{"formula": "one Se atom on free-standing monolayer h-BN with a four-atom hole (one B and its three neighbours)", "xc": "rev-vdW-DF2 on r2SCAN+rVV10 geometries", "remark": "r2SCAN+rVV10 missed the one such barrier measured; bonds of the sheet break open; only between two bound sites, not for getting free; leaving the opening costs more; partly strain, at r2SCAN+rVV10's lattice constant", "barrier to pass through the sheet from where it lands [eV]": 1.12}
{"formula": "Y adatom on free-standing 1L 1H-WS2 with one top-face S atom exchanged for O", "xc": "RPBE on r2SCAN+rVV10 geometries", "remark": "not checked against measurements", "barrier to pass through the sheet from where it lands (from above) [eV]": 6.18, "barrier to pass through the sheet from where it lands (from below) [eV]": 5.15}
{"formula": "one Re atom on a free-standing trigonal-prismatic (1H) MoTe2 monolayer missing one Te atom from its upper face", "xc": "RPBE on r2SCAN+rVV10 geometries", "remark": "not checked against measurements; the top is a crossing of two electronic states; from below, a trap on the path costs more to leave; assumes that the spin changes freely; this method shows no barrier at that structure", "barrier to pass through the sheet from where it lands (from below) [eV]": -0.15}
{"formula": "single Re atom on free-standing ML 1H-WSe2 with a pair of nearest-neighbour vacant Se columns", "xc": "rev-vdW-DF2 on r2SCAN+rVV10 geometries", "remark": "not checked against measurements; leaving the opening costs more", "barrier to pass through the sheet from where it lands [eV]": 0.62}
{"formula": "one V atom on free-standing monolayer 1H-WSe2 with two neighbouring empty Se columns", "xc": "r2SCAN+rVV10", "remark": "not checked against measurements; leaving the opening costs more", "barrier to pass through the sheet from where it lands [eV]": 1.08}
{"formula": "isolated Nb atom on substrate-free 1H-WSe2 single layer with a same-side Se vacancy pair on nearest-neighbour sites of the upper face", "xc": "RPBE on r2SCAN+rVV10 geometries", "remark": "not checked against measurements; the top is a crossing of two electronic states; from below, a trap on the path costs more to leave; leaving the opening costs more; this method shows no barrier at that structure", "barrier to pass through the sheet from where it lands (from below) [eV]": -0.01}
{"formula": "Zr adatom on free-standing 1L 1H-MoTe2 with one top-face Te atom exchanged for O", "xc": "rev-vdW-DF2 on r2SCAN+rVV10 geometries", "remark": "not checked against measurements; a trap on the path costs more to leave; from below, a trap on the path costs more to leave; assumes that the spin changes freely", "barrier to pass through the sheet from where it lands (from above) [eV]": 2.13, "barrier to pass through the sheet from where it lands (from below) [eV]": 0.08}
{"formula": "single Cs atom on free-standing ML 1T-PtSe2 with a top-bottom Se vacancy pair at the shortest possible separation", "xc": "r2SCAN+rVV10", "remark": "not checked against measurements", "barrier to pass through the sheet from where it lands [eV]": 3.58}
{"formula": "single Pb atom on freestanding GaS monolayer with one S vacancy in the top S layer", "xc": "RPBE on r2SCAN+rVV10 geometries", "remark": "not checked against measurements; assumes that the spin changes freely", "barrier to pass through the sheet from where it lands (from above) [eV]": 2.69, "barrier to pass through the sheet from where it lands (from below) [eV]": 1.77}
{"formula": "V single atom on free-standing 1H-phase MoS2 monolayer with one Re dopant occupying one Mo site", "xc": "r2SCAN+rVV10", "remark": "not checked against measurements; a trap on the path costs more to leave; assumes that the spin changes freely", "barrier to pass through the sheet from where it lands [eV]": 1.18}
{"formula": "one Sc atom on free-standing monolayer 1T-PtS2 with two S vacancies, one in each face and as close as they can be", "xc": "rev-vdW-DF2 on r2SCAN+rVV10 geometries", "remark": "not checked against measurements; the empty opening is metastable; a trap on the path costs more to leave; leaving the opening costs more", "barrier to pass through the sheet from where it lands [eV]": 0.45}
{"formula": "one H atom on a free-standing graphene sheet bearing a Stone–Wales defect", "xc": "HSE06-D3(BJ) on r2SCAN+rVV10 geometries", "remark": "r2SCAN+rVV10 missed the one such barrier measured; bonds of the sheet break open; the atom probably desorbs more easily than it passes; partly strain, at r2SCAN+rVV10's lattice constant", "barrier to pass through the sheet from where it lands [eV]": 2.99}